Computed values

compound; method; remark; result
rhombohedral GaF3 (10-14) with a fcc Ni (110) overlayer; r²SCAN+rVV10; this method failed a lab check: work of separation; work of interfacial separation 1.03 J/m²
cubic InAs (100) with a cubic CsF (100) overlayer; r²SCAN+rVV10; -; "work of interfacial separation 0.518 J/m²; shortest distance across the interface 2.25 angstrom; interfacial dipole energy -2.06 eV"
tetragonal NiSi3P4 (102) with a fcc Ag (111) overlayer; r²SCAN+rVV10; this method failed a lab check: work of separation; work of interfacial separation 1.50 J/m²
tetragonal Y2BiO2 (001) with a fcc Au (100) overlayer, lattice match 3; r²SCAN+rVV10; -; "work of interfacial separation 3.05 J/m²; shortest distance across the interface 2.86 angstrom; CPD 1.04 eV"
Fm-3m AgCl(100) on F-43m BeTe(100), fit 2; r²SCAN+rVV10; -; "work of interfacial separation 1.12 J/m²; shortest distance across the interface 2.14 angstrom; interfacial dipole energy -1.94 eV"
rhombohedral GaF3 (0001) with a rhombohedral AlF3 (0001) overlayer, lattice match 3; r²SCAN+rVV10; -; "work of interfacial separation 2.88 J/m²; shortest distance across the interface 1.81 angstrom; interfacial dipole energy 1.22 eV"
Fm-3m SrCl2(111) on R-3c Ga2O3(0001); r²SCAN+rVV10; -; "work of interfacial separation 0.964 J/m²; shortest distance across the interface 2.25 angstrom; interfacial dipole energy 1.28 eV"
Fm-3m K2Te(111) on Pm-3m KMnF3(111), fit 2; r²SCAN+rVV10; -; "work of interfacial separation 1.01 J/m²; shortest distance across the interface 2.65 angstrom; interfacial dipole energy -0.809 eV"
cubic MgS (100) with a fcc Ag (100) overlayer; r²SCAN+rVV10; this method failed a lab check: work of separation; work of interfacial separation 0.679 J/m²
hexagonal ZnO (0001)A with a fluorite CaF2 (111) overlayer; r²SCAN+rVV10; -; "work of interfacial separation 0.864 J/m²; shortest distance across the interface 2.03 angstrom; interfacial dipole energy 2.14 eV"
α-CdP2 (100) with an orthorhombic Ta3N5 (110) overlayer; r²SCAN+rVV10; -; "work of interfacial separation 1.02 J/m²; shortest distance across the interface 2.33 angstrom; interfacial dipole energy 0.147 eV"
P63/mmc MoS2(0001) on P42/nmc ZrO2(101); r²SCAN+rVV10; -; "work of interfacial separation 0.355 J/m²; shortest distance across the interface 2.95 angstrom; interfacial dipole energy 0.0416 eV"
Pm-3n Nb3Pt(111) on Fm-3m CdF2(111); r²SCAN+rVV10; this method failed a lab check: work of separation; work of interfacial separation 2.20 J/m²
rhombohedral CaPtF6 (01-12) with an orthorhombic Ta3N5 (001) overlayer; r²SCAN+rVV10; -; "work of interfacial separation 0.725 J/m²; shortest distance across the interface 2.03 angstrom; interfacial dipole energy -1.47 eV"
6H SiC (0001)B with a cubic ZnGa2O4 (111) overlayer; r²SCAN+rVV10; -; "work of interfacial separation 3.32 J/m²; shortest distance across the interface 1.68 angstrom; interfacial dipole energy -2.93 eV"
cubic CoGa (110) with a fcc Pt (110) overlayer; r²SCAN+rVV10; -; "work of interfacial separation 4.13 J/m²; shortest distance across the interface 2.56 angstrom; CPD 0.392 eV"
hexagonal MoSe2 (0001) with a hexagonal ZnO (0001)B overlayer, lattice match 2; r²SCAN+rVV10; -; "work of interfacial separation 0.646 J/m²; shortest distance across the interface 2.75 angstrom"
monoclinic ZrS3 (001) with a cubic BaF2 (110) overlayer; r²SCAN+rVV10; -; "work of interfacial separation 0.263 J/m²; shortest distance across the interface 3.20 angstrom; interfacial dipole energy -0.0589 eV"
rhombohedral RbPrSe2 (10-11) with a cubic RbF (100) overlayer; r²SCAN+rVV10; -; "work of interfacial separation 0.233 J/m²; shortest distance across the interface 2.78 angstrom; interfacial dipole energy -0.325 eV"
hexagonal InN (10-10) with a hexagonal BN (0001) overlayer; r²SCAN+rVV10; -; "work of interfacial separation 0.508 J/m²; shortest distance across the interface 1.68 angstrom; interfacial dipole energy 0.272 eV"
P42/mnm MgF2(101) on P63/mmc WS2(0001); r²SCAN+rVV10; -; "work of interfacial separation 0.280 J/m²; shortest distance across the interface 2.91 angstrom; interfacial dipole energy 0.199 eV"
monoclinic InTaO4 (110) with a monoclinic Ga2Se3 (010) overlayer; r²SCAN+rVV10; -; "work of interfacial separation 1.21 J/m²; shortest distance across the interface 1.87 angstrom; interfacial dipole energy -0.0760 eV"
orthorhombic BaTiO3 (010) with a rhombohedral CsICl2 (01-12) overlayer; r²SCAN+rVV10; -; "work of interfacial separation 0.509 J/m²; shortest distance across the interface 2.04 angstrom; interfacial dipole energy 0.110 eV"
trigonal Pr2O3 (0001) with a trigonal Pr2O2S (0001) overlayer; r²SCAN+rVV10; -; "work of interfacial separation 2.12 J/m²; shortest distance across the interface 2.43 angstrom; interfacial dipole energy 0.0994 eV"
orthorhombic SrHfO3 (001) with a cubic SrF2 (110) overlayer; r²SCAN+rVV10; -; "work of interfacial separation 0.969 J/m²; shortest distance across the interface 2.24 angstrom; interfacial dipole energy -3.28 eV"
trigonal La2O2S (01-11) with a rock-salt LiF (100) overlayer; r²SCAN+rVV10; -; "work of interfacial separation 0.394 J/m²; shortest distance across the interface 1.97 angstrom; interfacial dipole energy -0.369 eV"
cubic GaAs (110) with a hexagonal WS2 (0001) overlayer; r²SCAN+rVV10; -; "work of interfacial separation 0.253 J/m²; shortest distance across the interface 3.43 angstrom; interfacial dipole energy 0.0599 eV"
two-layer PtTe slab; r²SCAN+rVV10; this method failed a lab check: work of separation; interlayer separation energy 0.709 J/m²
2H-AgAlO2 (10-10) with a cubic BaSnO3 (100) overlayer, lattice match 2; r²SCAN+rVV10; -; "work of interfacial separation 1.05 J/m²; shortest distance across the interface 1.98 angstrom; interfacial dipole energy -0.482 eV"
cubic Ge (100) with a tetragonal InGaSb2 (001) [zincblende (100)] overlayer; r²SCAN+rVV10; -; "work of interfacial separation 1.23 J/m²; shortest distance across the interface 2.43 angstrom; interfacial dipole energy -0.215 eV"
tetragonal BiOBr (001) with a tetragonal BiOCl (001) overlayer; r²SCAN+rVV10; -; "work of interfacial separation 0.380 J/m²; shortest distance across the interface 3.64 angstrom; interfacial dipole energy 0.0913 eV"
cubic K2Se (110) with a cubic RbI (100) overlayer; r²SCAN+rVV10; -; "work of interfacial separation 0.348 J/m²; shortest distance across the interface 3.39 angstrom; interfacial dipole energy 0.107 eV"